Simulation summary

alpha-Al2O3 (space group R-3c), Hf(Al)–C(Al) complex, charge +2, atom: C with 3 O at 1.30 Å, part of the defect
functional: HSE06 ΔSCF on r²SCAN geometries
remark: such values missed their lab check
C 1s BE shift referenced to the carbon-on-aluminum defect with charge +1: 0.28 eV

wurtzite GaN, H(i)–Fe(Ga) complex, μ_tot(q = +1) = 5 μB, μ_tot(q = 0) = 4 μB, q = 0 in a metastable atomic configuration
functional: HSE06 + one-dimensional multiphonon theory
remark: a lower electronic state was found; other routes probably dominate; depends on where the coupling is taken; such values missed their lab check badly, and real capture can be far faster
hole capture cross section by direct multiphonon emission at room temperature for the defect in charge state 0: 2.8e-20 cm²
hole capture cross section by direct multiphonon emission at 150 K for the defect in charge state 0: 1.5e-20 cm²
hole capture cross section by direct multiphonon emission at 450 K for the defect in charge state 0: 6.4e-20 cm²
hole trapping coefficient at room temperature via direct multiphonon emission, trap charge state 0 prior to capture: 2.9e-13 cm³/s
Ea(σp) near 300 K, q = 0 before capture: 0.04 eV

thermal ALD of HfSi on Si-terminated HfSi(210) (axes b < c < a) from HfCpCl3, then SiH4, doses: 10 Pa for 2 s then 100 Pa for 10 s, with 5 s purges
functional: a mean-field microkinetic model on RPBE//rev-vdW-DF2 (worse than guessing on published processes)
remark: this model missed its lab check; the model has no sink for the precursor's carbon, so any that stays limits growth; no growth of HfSi, with solid SiC favoured; that may be false, as this functional puts deposition too far uphill
net growth per cycle of hafnium at a deposition temperature of 300 °C: 0.00 atoms/nm²
net growth per cycle of silicon at a deposition temperature of 300 °C: 0.00 atoms/nm²
net growth per cycle of hafnium at a deposition temperature of 400 °C: 0.00 atoms/nm²
net growth per cycle of silicon at a deposition temperature of 400 °C: 0.00 atoms/nm²

rutile TiO2 with 2 La_Ti and 1 V_O per 16-f.u. cell, most stable configuration found, cell and ions fully relaxed, P1 symmetry, ideal rutile axes (a ≤ b)
functional: r²SCAN+rVV10
remark: not checked against measurements; the rutile cell is partly reconstructed; the rutile cell can't hold a distortion that may lower it; another form of the cell is lower in this method; undoped rutile TiO2 comes out much too soft; includes local shifts around the defects
mean polar off-centring of titanium along the a axis: 0.016 angstrom
average polar displacement of Ti along b: 0.031 angstrom
mean Ti polar displacement along the c axis: 0.045 angstrom

bare CoSi2(111), ending in a Si-Co-Si trilayer, Co atom (bonded to 4 C and Co) of intact adsorbed Co2(CO)8, coverage 0.91 per nm²
functional: r²SCAN+rVV10
remark: at best metastable, as a reacted form is lower
shortest Co–C bond: 1.77 angstrom
longest Co–C bond length: 1.78 angstrom
d(Co–Co): 2.71 angstrom
Δz above the uppermost heavy atom of the adsorbate-free surface: 4.8 angstrom

a single Ga adatom on 4H-SiC(0001), with one H on each top Si atom
functional: transition-state theory on rev-vdW-DF2 with r²SCAN+rVV10's prefactor
remark: the same calculation in r2SCAN+rVV10 missed its lab check on barriers; only a scale, as the barrier is under 3 kT
hopping rate per path in the easiest direction at 25 °C: 3.5e+11 s⁻¹
hopping rate per path in the easiest direction at 100 °C: 4.4e+11 s⁻¹
hopping rate per path in the easiest direction at 250 °C: 5.8e+11 s⁻¹
hopping rate per path in the easiest direction at 400 °C: 6.7e+11 s⁻¹

adsorbate-free RuAl(110), ordered monolayer of the thiol C12H26S (R-SH → RS* + ½ H2, R = dodecyl), coverage 3.19 molecules nm⁻², 2 per surface cell
functional: rev-vdW-DF2
remark: not checked against measurements; r2SCAN+rVV10's magnetism here may be an artefact
monolayer formation energy per molecule from the uncoated substrate and the vapor (negative values favorable): -2.98 eV
area-normalised energy of reaction between the uncoated substrate and the vapour (negative when exothermic): -9.5 eV/nm²
bare-surface work function Φ0: 4.95 eV

gaseous TiCp2, name: bis(cyclopentadienyl)titanium
functional: binary-encounter-Bethe (BEB) theory on G0W0 levels//ωB97X-D3(BJ)
remark: not checked against measurements
kiz (Maxwellian, Te = 2 eV): 2e-15 m³/s
kiz (Maxwellian, Te = 3 eV): 1.1e-14 m³/s
kiz (Maxwellian, Te = 5 eV): 5.3e-14 m³/s
kiz (Maxwellian, Te = 10 eV): 2.3e-13 m³/s

HfZrO4 (space group Pc), W(Hf)–N(O) complex, polar orthorhombic phase, Hf and Zr in alternate (001) planes, charge -1, spin 1, on the O site with 2 Hf and 2 Zr at a mean 2.19 Å, about C1 symmetry, nucleus: Zr with 7 O at 2.04 to 2.25 Å, 3.44 Å from the atom with the most spin
functional: HSE06
net unpaired spin inside the atomic Voronoi polyhedron: 0.005 electrons
s contribution to the site's PAW-sphere spin magnetisation: 0.002 electrons
integrated d spin density inside the atomic PAW sphere: 0.003 electrons

amorphous In-Ga-O with In:Ga = 1:1, In atom (bonded to 5 O at 2.11 to 2.22 Å), defect-free, melt-quenched sample 6
functional: r2SCAN
remark: such values missed their lab check, which had only other elements; a learned potential made the glass; the sign means little, as η is near 1
quadrupole coupling constant C_Q of ¹¹⁵In: -198 MHz
η (EFG): 0.99

clean Mo(110) surface, surface Mo atom (bonded to H and 10 Mo, and to Si of the adsorbate; level with the adsorbate-free surface's top heavy atom; one of 2 alike) beside reacted SiH3Cl (split into SiH2 (on Mo), H (on Mo) and Cl (on Mo)), surface coverage 0.89 nm⁻²
functional: r²SCAN on r²SCAN+rVV10 geometries
remark: other products may be lower
ground-state q_Bader(Mo): 0.14 e
final-state partial charge on Mo from Bader analysis, including the charge of the core hole: -0.35 e
highest minus lowest initial-state Mo 3d5/2 core-level shift (CLS) among like atoms: 0.31 eV

wurtzite ZnO, Vac(Zn)–Ag(Zn) complex, spin state with total moment 1 μB for defect charge 0 and 0 μB for defect charge -1
functional: HISS
remark: a lower electronic state was found; such values missed their lab check
spectral width of the emission at T = 0 K (e⁻ capture, initial q = 0): 0.49 eV